DFT results

Q: What does PBE give for a (100) surface slab of VNb (t ≈ 8 Å, outermost V atoms replaced with Cr) (remark: doubtful)?
A: The density of states within about 0.2 eV of the Fermi energy is 1.153 states/eV per atom, the spin polarization ratio near the Fermi energy is 23.52 % and the largest single-site spin moment (m_max) is 2.212 μ_B.

Q: What does PBE give for ZnCoRuGe (F-43m) (remark: doubtful)?
A: The density of states within about 0.2 eV of the Fermi energy is 0.397 states/eV per atom.

Task: estimate the optB88-vdW result for the (010) surface of W3Mo2 (Fmmm) (8.9 Å film) (remark: doubtful).
Answer: density of states within about 0.2 eV of the Fermi energy 0.860 states/eV per atom

Task: estimate the LDA result for a (001) surface slab of CuAg (t ≈ 9 Å, outermost Ag atoms replaced with Ni) (remark: doubtful: the average over energy may be far from the value at the Fermi level itself, and can even change the other way).
Answer: density of states within about 0.2 eV of the Fermi energy 0.885 states/eV per atom

Task: estimate the BLYP result for the (110) facet of Al5Cu3Ru2 (C2/m) (t_film = 7.9 Å).
Answer: density of states within about 0.2 eV of the Fermi energy 0.373 states/eV per atom

Q: What does LDA give for the (100) surface of ZrTi2N3 (C2/m) (13.0 Å film)?
A: The density of states within about 0.2 eV of the Fermi energy is 0.381 states/eV per atom.

Task: estimate the PBE result for the (001) surface of orthorhombic CoTe2 (Pnnm) (9.8 Å film) (remark: doubtful).
Answer: density of states within about 0.2 eV of the Fermi energy 0.621 states/eV per atom

Task: estimate the PBEsol result for the (001) facet of Ni5Pd (P2/m) (t_film = 12.2 Å).
Answer: density of states within about 0.2 eV of the Fermi energy 1.775 states/eV per atom, spin polarization ratio near the Fermi energy -80.42 % and largest single-site spin moment (m_max) 0.751 μ_B

Task: estimate the LDA result for the (100) facet of Ti2SiGe (C2/m) (t_film = 6.5 Å).
Answer: density of states within about 0.2 eV of the Fermi energy 0.666 states/eV per atom

Task: estimate the r2SCAN result for NbTa2CN2 (Amm2).
Answer: density of states within about 0.2 eV of the Fermi energy 0.215 states/eV per atom

Q: What does LDA give for the (110) facet of D03 triiron silicide (t_film = 5.9 Å)?
A: The density of states within about 0.2 eV of the Fermi energy is 1.028 states/eV per atom, the spin polarization ratio near the Fermi energy is -26.75 % and the largest single-site spin moment (m_max) is 2.461 μ_B.

Task: estimate the PBEsol result for the (010) facet of NbTiB2 (Amm2) (t_film = 9.8 Å).
Answer: density of states within about 0.2 eV of the Fermi energy 0.635 states/eV per atom